{"compound": "Ba4Nb2TeO12", "space_group": "R3m", "system": "conduction electrons", "method": "r2SCAN+SOC", "maximum PF/τ at 300 K [×10¹⁰ W/(m K² s)]": 22, "maximum PF/τ at 600 K [×10¹⁰ W/(m K² s)]": 34, "maximum PF/τ at 900 K [×10¹⁰ W/(m K² s)]": 40}
{"compound": "TlDyS2", "space_group": "R-3m", "system": "hole carriers", "method": "HSE", "maximum PF/τ at 300 K [×10¹⁰ W/(m K² s)]": 2.8, "maximum PF/τ at 600 K [×10¹⁰ W/(m K² s)]": 7.7, "maximum PF/τ at 900 K [×10¹⁰ W/(m K² s)]": 14}
{"compound": "LiLa2VO6", "space_group": "P-1", "system": "holes", "method": "r2SCAN+SOC", "maximum PF/τ at 300 K [×10¹⁰ W/(m K² s)]": 20, "maximum PF/τ at 600 K [×10¹⁰ W/(m K² s)]": 30, "maximum PF/τ at 900 K [×10¹⁰ W/(m K² s)]": 32}
{"compound": "MgIn2Te4", "space_group": "I-4", "system": "conduction electrons", "method": "r2SCAN+SOC", "maximum power factor divided by relaxation time at 300 K with a Seebeck coefficient magnitude of at least 100 μV/K [×10¹⁰ W/(m K² s)]": 9.0}
{"compound": "Zn2NI", "space_group": "Pnma", "system": "holes", "method": "HSE06+SOC", "maximum PF/τ at 300 K [×10¹⁰ W/(m K² s)]": 18, "maximum PF/τ at 600 K [×10¹⁰ W/(m K² s)]": 28, "maximum PF/τ at 900 K [×10¹⁰ W/(m K² s)]": 30}
{"compound": "Er2Si2O7", "space_group": "C2/m", "system": "holes", "method": "r2SCAN+SOC", "maximum PF/τ at 300 K [×10¹⁰ W/(m K² s)]": 12, "maximum PF/τ at 600 K [×10¹⁰ W/(m K² s)]": 23, "maximum PF/τ at 900 K [×10¹⁰ W/(m K² s)]": 25}
{"compound": "Mg2SnO4", "space_group": "P4122", "system": "conduction electrons", "method": "HSE06+SOC", "maximum PF/τ at 300 K [×10¹⁰ W/(m K² s)]": 2.4, "maximum PF/τ at 600 K [×10¹⁰ W/(m K² s)]": 6.8, "maximum PF/τ at 900 K [×10¹⁰ W/(m K² s)]": 12}
{"compound": "Ag2MgSnSe4", "space_group": "I-4", "system": "electrons", "method": "r2SCAN+SOC", "remark": "The undoped crystal's own electrons and holes change the coefficient by 10 μV/K or more up to 10¹⁸ per cm³ at 900 K, and the second set's often at heavier doping and lower temperature too. Those values hang on the gap, and on giving electrons and holes the same relaxation time. r2SCAN usually makes a gap too narrow. HSE06 gives these bands a gap of 1.27 eV", "maximum power factor divided by relaxation time at 900 K with a Seebeck coefficient magnitude of at least 100 μV/K [×10¹⁰ W/(m K² s)]": 6.9}